Simulation summary

Q: What does DFT (PBEsol) give for Zn diffusion along the coincidence interface of Rh(111) with Al-terminated α-Al2O3(0001) (3:1 surface unit cells, twist angle 30°, in-plane strain in Al2O3 of -2.2% and -2.2%) (remark: the same calculation in r2SCAN missed its lab check; an idealized interface; the cell's two interfaces act on each other across the thin layer)?
A: The migration energy of the Zn–vacancy pair on Rh sites along [-101] is 1.74 eV and the migration energy of the Zn–vacancy pair on Rh sites along [1-21] is 1.74 eV.